DFT results

compound & symmetry & method & formation energy per atom [eV per atom] \\
\hline
FeTi2TaO8 & Pmma & r²SCAN+U & -2.90 \\
PbScAlS$_4$ (lead scandium aluminum sulfide) & P2$_1$ & r2SCAN meta-GGA & -1.35 \\
ordered Ba$_{0.5}$Ca$_{0.5}$O$_2$ & C2/m & HSE06 hybrid DFT & -1.88 \\
SnV2I6 & P-31m & r²SCAN+rVV10 & -0.72 \\
ScCoC (scandium cobalt carbide) & P4$_2$/mmc & r2SCAN meta-GGA & -0.38 \\
HfTi$_2$TaAu$_2$N$_2$ & P2$_1$/m & r2SCAN meta-GGA & -1.07 \\
Y4Rh3Pt9 & R-3m & r2SCAN meta-GGA & -0.91 \\
Sc$_2$Ti$_2$O$_5$Se$_2$ & I4/mmm & r2SCAN meta-GGA & -2.95 \\